Simulation summary

We ran r2SCAN+rVV10 on ordered In0.5Ga0.5Sb2 (P3m1) and found that its volume per atom is 31.1 Å³ per atom.